DFT results

Compound; System; Theory; Remark; E_mix (reference: FeS and NiS sheets of the same type) [meV/atom]
FeNiS2; 2D sheet; DFT (LDA); doubtful: it includes the strain energy of another functional's geometry; 19.02